| Compound | Space group | Case | Theory | Remark | Result |
|---|---|---|---|---|---|
| gaseous Cu(nacnac)(SMe2) | - | name: (dimethyl sulfide)(N,N'-dimethyl-2,4-pentanediiminato)copper | binary-encounter-Bethe (BEB) theory on G0W0 levels//ωB97X-D3(BJ) | not checked against measurements | total ionization cross section at an incident electron energy of 50 eV 36.7 Å²; total ionization cross section at an incident electron energy of 70 eV 39.1 Å²; total ionization cross section at an incident electron energy of 100 eV 38.5 Å²; total ionization cross section at an incident electron energy of 200 eV 31.6 Å²; total ionization cross section at an incident electron energy of 500 eV 19.3 Å²; total ionization cross section at an incident electron energy of 1000 eV 11.9 Å² |
| CdCl$_{2}$ layer stacked antiparallel on GaSe and sliding from the AbbA BaC to the AbbA CbA configuration | - | stacking written from the bottom layer up, anion sites capitalized, lattice mismatch fully accommodated by strain | LDA | not checked against measurements | a 3.719 Å; change in the vacuum-to-vacuum electric potential difference, top minus bottom 26.7 mV; switchable 2D polarization (half the absolute change in out-of-plane dipole moment per unit area) 0.118 pC/m; barrier to interlayer sliding from the AbbA BaC stacking order 12.71 meV per unit cell; sliding barrier per area (out of AbbA BaC stacking) 1.061 meV/Å²; ΔE$_{slide}$ from AbbA CbA stacking 11.83 meV per unit cell |
| cubic diamond (C) | - | magnesium–germanium defect pair (Mg$_{C}$–Ge$_{C}$), total magnetic moment 1 μB for q = +1 and 0 μB for q = 0 | DD-r²SCAN + one-dimensional multiphonon theory with HSE06 coupling | it has rearranged away from the named sites; from an extrapolated curve; other routes probably dominate; depends on where the coupling is taken; such values missed their lab check badly, and real capture can be far faster | hole trapping cross-section at 300 K, direct multiphonon mechanism, trap charge 0 before capture 2.6e-17 cm² |
| HCOO adsorbed on Rh(211) precovered with 2.8 CH2CHCH2 per nm² | - | 1.07 nm² cell | RPBE//rev-vdW-DF2 | the same calculation in rev-vdW-DF2 missed its lab check on clean surfaces | formation energy E$_{f}$ with respect to gaseous H$_{2}$O, CH$_{4}$ and H$_{2}$ 2.18 eV; E$_{ads}$ − E$_{ads}$(clean surface), positive if weaker 0.75 eV |
| charge-compensated La/Ti co-doped polar orthorhombic Hf$_{0.5}$Zr$_{0.5}$O$_{2}$ (Pca2_1) with La on 12.5% and Ti on 6.25% of cation sites and vacancies on 3.12% of O sites | - | zero stress, single Hf$_{13}$Zr$_{13}$La$_{4}$Ti$_{2}$O$_{62}$ SQS, single domain, axis 1 ∥ long axis, axis 3 ∥ P (fluorite reference) | LDA | not checked against measurements; the polar phase is strongly distorted; functionals disagree widely | piezoelectric modulus d$_{33}$ -0.6 pm/V; piezoelectric strain coefficient d33,f of a laterally clamped film, along c 0.45 pm/V |
| gaseous TaF | - | name: tantalum monofluoride | binary-encounter-Bethe (BEB) theory on G0W0 levels//ωB97X-D3(BJ) | not checked against measurements | total ionization cross section at an incident electron energy of 8 eV 0.239 Å²; total ionization cross section at an incident electron energy of 10 eV 1.36 Å²; total ionization cross section at an incident electron energy of 12 eV 2.41 Å²; total ionization cross section at an incident electron energy of 15 eV 3.61 Å²; total ionization cross section at an incident electron energy of 20 eV 5.12 Å²; total ionization cross section at an incident electron energy of 30 eV 6.75 Å² |
| monoclinic ZrO$_{2}$ | - | vacancy–niobium defect pair (V$_{O}$–Nb$_{Zr}$), charge +2, spin 1/2, on the O site with 3 Zr at a mean 2.09 Å, about C1 symmetry, nucleus: Zr with 7 O at 2.05 to 2.28 Å, 3.4 Å from the atom with the most spin | PBEsol on HSE06 geometries | hardly checked against measurements for such a metal; the isotropic part is numerically unsure by about 3 MHz; the isotropic part lacks core polarization | isotropic hyperfine parameter a for zirconium-91 -14.8 MHz |
| interstitial C at the (101) twin boundary in MnP-type NiSi | - | 0.99 solute atoms per nm² | PBEsol + Landauer transport | the same calculation in r2SCAN missed its lab check on pure metals' clean boundaries; a lower structure may exist; may not be converged | solute-induced increase in specific grain boundary resistance 0.33 fΩ m²; Sharvin-corrected specific resistance 1.93 fΩ m²; mean probability of electron backscattering at the interface 55.0 %; area-normalized Landauer conductance 0.2846 ×10¹⁵ S/m² |
| H$_{2}$O on the Ru(10-15) surface at a 2,4-dimethylpentadienyl precoverage of 1.2 nm⁻² | - | 1.69 nm² cell, dmpd: 2,4-dimethylpentadienyl | optB88-vdW//rev-vdW-DF2 | the same calculation in rev-vdW-DF2 missed its lab check on clean surfaces | adsorption energy E$_{ads}$ (negative = bound) -0.81 eV |
| hydroxylated monoclinic HfO2(-111), with 2.3 terminal OH and 2.3 bridging OH per nm² | - | surface Hf atom (bonded to 6 O, and to O of the adsorbate; 1.5 Å below the adsorbate-free surface's top heavy atom) beside the adsorbed product of the step O-AlMe(OiPr)* + H2O → O-Al(OH)(OiPr)* + CH4 (earlier: AlMe2(OiPr) monomer binds at O-H and loses Me as CH4), coverage 0.76 per nm² | r²SCAN+rVV10 | the product may have lower forms | min. Hf-O bond distance 2.08 Å; longest Hf–O bond 2.23 Å; interatomic distance of the Hf-O bond (substrate to adsorbate) 2.26 Å |
| Y substituted at the Ta position in non-crystalline Ta$_{50}$Si$_{20}$N$_{30}$ | - | avg. over sites | r2SCAN | a learned potential made the glass | Bader charge on the Y atom 1.57 e; QTAIM atomic volume of Y 13.2 Å^3; local moment on the Y atom 0 μ_B; nearest-neighbor distance of Y 2.28 Å |
| near-interface C_O plus H in an a-HfO$_{2}$/a-InGaZnO$_{4}$ stack | - | z = 1.0 Å into amorphous InGaZnO$_{4}$, with z = 0 at interface 2 | TASK | one site in one model; a metastable level in HSE06; the glass itself may hold the carrier; the passivant doesn't stay bonded at the defect; includes a wider rearrangement of the stack; the same calculation in HSE06 missed its lab check | (+4/+3) charge transition level above the a-InGaZnO$_{4}$ VBM 1.80 eV |
| reaction cyclo[CH(Si)CHCHCHCH]* → (Cp)* + Si* on Si-terminated Mo5Si3(110) | - | - | harmonic transition-state theory on r²SCAN+rVV10//rev-vdW-DF2 | the same calculation in rev-vdW-DF2 missed its lab check on barriers | lg(k$_{fwd}$/s⁻¹) at 200 °C 3.7; lg(k$_{fwd}$/s⁻¹) at 300 °C 5.4; lg(k$_{fwd}$/s⁻¹) at 400 °C 6.6; log10 of the backward rate constant in site⁻¹ s⁻¹ at 300 °C and unit coverages 9.3 |
| H interstitial in amorphous In-Ga-Sn-Zn-O with atomic ratio In:Ga:Sn:Zn = 2:1:1:2 | - | 145-atom model no. 4 | HSE06 | a learned potential made the glass; the activation energy is too high, to judge by measurements on In-Ga-Zn oxides | long-range E$_{m}$ from the lowest-energy site in the +1 charge state 1.37 eV |
| amorphous In-Ga-Zn-O (In:Ga:Zn = 1:3:2) | - | Ga atom (neighbours O at 1.78, 1.80, 1.88 and 2.01 Å; nearest metal Ga at 2.80 Å; 2.1 Å from the defect) at an O vacancy (charge +1; the missing O was bonded to 3 Ga; nearest metals Ga at 2.1 Å, Ga at 2.5 Å, Ga at 2.6 Å, Zn at 2.7 Å and Ga at 3.5 Å) | HSE06 on r²SCAN geometries | a learned potential made the glass; this form is never the stable one in HSE06 | spin-up minus spin-down s-electron count in the atomic PAW sphere 0.005 electrons; n$_{p}$↑ − n$_{p}$↓ within the atomic PAW sphere 0.006 electrons; local d spin magnetization in the PAW sphere 0.001 electrons |
| amorphous In-Ga-Zn oxide (In:Ga:Zn = 5:1:6) | - | In atom (bonded to 4 O; to 5 O without the defect; 2.40 Å from the defect) at an O vacancy (charge +2; the missing O was bonded to 2 In and 1 Ga; nearest metals Ga at 1.8 Å, In at 2.4 Å, In at 2.6 Å, Zn at 3.2 Å and In at 3.5 Å) | HSE06 on r²SCAN geometries | such values missed their lab check, which had only other elements; a learned potential made the glass | indium-115 quadrupolar coupling C_Q -234 MHz |
| Co atom inserted into amorphous Si$_{4}$O$_{5}$N$_{2}$ | - | charge state q = +3, electron chemical potential at midgap, average over the cells' most stable sites | r²SCAN+rVV10 on r²SCAN geometries | not checked against measurements; a learned potential made the glass; charge or spin leaves the guest in some cells | E$_{sol}$ (ref. bulk Co) 6.78 eV; insertion energy relative to an isolated Co atom 1.89 eV |
| Ge•(Si₂Ge) dangling bond near the relaxed Si$_{0.5}$Ge$_{0.5}$(001)/SiO$_{2}$ boundary | - | 0.5 Å into the Si0.5Ge0.5 from interface 2, total charge 0, reaction: Ge-H → bare Ge + H on a nearby anion | RPBE | one path at one site in one model; the end is hardly a minimum; the same calculation in HSE06 missed its lab check | reverse activation energy 0.01 eV; reaction energy 1.74 eV |
| the aqueous cleavage of the Ge-O bond of Ge(OH)-OGeOH (a cluster model of GeO) by HCl | - | 3 further explicit waters, etchant at 1 mol/L, its parts already together, associative path | ωB97M-V/SMD//B3LYP-D4 | this method missed its lab check | E$_{elec}$(PC) rel. to isolated reactants -85.0 kJ mol⁻¹ |
| reaction Ni(EtCp)2* → Ni(cyclo[C(CHCH3)CHCHCHCH])(EtCp)* + H* on Al/Ni-terminated NiAl(110) precovered with 7.3 CH3 per nm² | - | 1.64 nm² of surface per periodic cell | harmonic transition-state theory on rev-vdW-DF2 | this method missed its lab check on clean surfaces' barriers; may be too fast, as any rise to the separated fragments isn't counted | lg(k$_{fwd}$/s⁻¹) at 200 °C 2.4; lg(k$_{fwd}$/s⁻¹) at 300 °C 4.2; lg(k$_{fwd}$/s⁻¹) at 400 °C 5.5; log10 of the unblocked reaction probability per gas-surface encounter at 300 °C (no blocking by the layer) -8.5 |
| amorphous Ga-Zn-O with Ga:Zn = 2:1 | - | O atom (bonded to 2 Ga and 1 Zn; 2.49 Å from the defect) at interstitial H (charge -1; as a hydroxyl; nearest metals Ga at 2.3 Å, Zn at 2.5 Å, Ga at 2.7 Å, Zn at 2.8 Å and Ga at 2.9 Å) | HSE06 on r²SCAN geometries | such values missed their lab check; a learned potential made the glass; metals trap two of the electrons | nuclear quadrupole coupling constant C_Q of ¹⁷O 6.30 MHz |
| cubic Pt | Fm-3m | freestanding 0.68 nm (111) film, 3 atomic layers thick, top surface covered by an ordered fluorine overlayer at 7.5 atoms nm⁻², T = 300 K, current ∥ [10-1] | PBEsol | not checked against measurements | ballistic conductance normalised to width 13.1 G₀/nm; G$_{ballistic}$/A 1.49 ×10¹⁵ S/m²; conductance per unit cross section relative to bulk in the ballistic limit 0.699; σ/σ$_{bulk}$ (same constant τ) 0.583; G$_{bal}$/G$_{bal}$,clean along the same crystal direction 0.781 |
| gaseous Sn(OH)(Me-amd) | - | name: (N,N'-dimethylacetamidinato)(hydroxo)tin | binary-encounter-Bethe (BEB) theory on Hartree-Fock orbitals with an ωB97M-V threshold | this method missed its lab check | total electron ionization (EI) cross-section maximum 19.4 Å² |
| bare β-Si$_{3}$N$_{4}$ (10-10) surface | - | Si atom (in ClH2Si; bonded to 2 H and Cl, and to N of the surface) of reacted SiH2Cl2 (split into ClH2Si (on N) and Cl (on Si)), surface coverage 0.76 nm⁻² | r²SCAN ΔSCF on r²SCAN+rVV10 geometries | its lab check passed, but had no case like this; other products may be lower | Si 2p3/2 core ionization energy (relative to the vacuum level of the surface with no adsorbate, calibrated using one experimental peak) 107.21 eV; XPS chemical shift of Si 2p3/2 from the substrate component -0.18 eV; initial-state part of BE(Si 2p3/2) − BE(substrate Si 2p3/2) -0.52 eV; final-state contribution to the Si 2p3/2 core-level shift relative to the substrate peak 0.34 eV |
| 4H-SiC | P6$_{3}$mc | ruthenium substitutional on silicon (Ru$_{Si}$), 4H structure, h site of the Si sublattice, defect charge +1, 1 unpaired e⁻, scattering by free carriers omitted, mean over directions | PBEsol (partly with r²SCAN force constants) + T-matrix and Boltzmann transport | the same calculation in r2SCAN missed its lab check on dopants that give free carriers; the defect's scattering is probably a little low; leaves out scattering by the defect's spin or reorientation; rough, as it's largely extrapolated to long waves; rough, as its electronic state depends on the k-points; the force constants are rough; sensitive to a small gap between the defect's levels | lattice thermal conductivity at 300 K for a defect concentration of 1 × 10²¹ cm⁻³ 56.2 W m-1 K-1 |
| Ba,Ta-codoped polar orthorhombic HfO$_{2}$ (Pca2₁) with 3.12% Ba and 6.25% Ta on the cation sites | - | cell relaxed to zero stress, single Hf$_{29}$Ta$_{2}$BaO$_{64}$ SQS, all units switched together through Pbcm, oxygen penetrating the cation planes | LDA | not checked against measurements | ferroelectric switching barrier 144.0 meV per formula unit; total energy change on polarization reversal with the dopant configuration frozen 0.2 meV per formula unit; P$_{s}$ = ΔP/2 along the c axis 66.7 μC/cm2 |
| 6-layer MoS$_{2}$ (stacking AbA/CaC/AbA/CaC/AbA/BcB) | - | stacking written from the bottom layer up, anion sites capitalized | optB86b-vdW | not checked against measurements | interlayer spacing between layers 1 and 2 from the bottom (nearest atomic planes) 3.039 Å; interlayer spacing between layers 2 and 3 from the bottom (nearest atomic planes) 3.036 Å; interlayer spacing between layers 3 and 4 from the bottom (nearest atomic planes) 3.036 Å; interlayer spacing between layers 4 and 5 from the bottom (nearest atomic planes) 3.036 Å; interlayer spacing between layers 5 and 6 from the bottom (nearest atomic planes) 3.038 Å |
| C$_{2}$H$_{5}$* → C$_{2}$H$_{4}$* + H* on Al/Cu-terminated η2-CuAl(001) (axes b < c < a) | - | - | rev-vdW-DF2 | this method missed its lab check | reaction barrier measured from the adsorbed reactant 1.32 eV |
| gaseous MoCp(CO) | - | name: carbonyl(cyclopentadienyl)molybdenum | binary-encounter-Bethe (BEB) theory on G0W0 levels//ωB97X-D3(BJ) | not checked against measurements; a ground state's spin is unsure | total ionization cross section at an incident electron energy of 50 eV 22.3 Å²; total ionization cross section at an incident electron energy of 70 eV 23.1 Å²; total ionization cross section at an incident electron energy of 100 eV 22.3 Å²; total ionization cross section at an incident electron energy of 200 eV 17.6 Å²; total ionization cross section at an incident electron energy of 500 eV 10.3 Å²; total ionization cross section at an incident electron energy of 1000 eV 6.24 Å² |
| pristine Ir(111) slab | - | band of the umbrella of CH3 bonded to Si (3 modes per cell) at the reacting site before the step Cl* + SiMe3* → SiMe3Cl (earlier: SiMe3Cl dissociates at its bond to Cl), cell covering 1.0 square nanometres | r²SCAN+rVV10 | such values missed their lab check in r2SCAN+rVV10 | intensity-weighted harmonic frequency ΣI_iω_i/ΣI_i 1255 cm-1; harmonic wavenumber after deuteration (H → D) 981 cm-1 |
| isolated Sb adatom on Mo(211) | - | - | PBEsol | not checked against measurements | adsorption energy referenced to the isolated gas-phase atom (negative if bound) -5.504 eV |
| excess hydrogen atom in a-Ru$_{72}$B$_{28}$ | - | averaged over cells, 50% occupancy of the most stable site in equilibrium with ideal H$_{2}$ gas | RPBE on rescaled r²SCAN geometries | the same calculation in r2SCAN missed its lab check on diffusion barriers; a learned potential made the glass | log₁₀ P (gas pressure P in bar) at 25 °C 11.1; log₁₀ P (gas pressure P in bar) at 100 °C 10.2; log₁₀ P (gas pressure P in bar) at 400 °C 8.5 |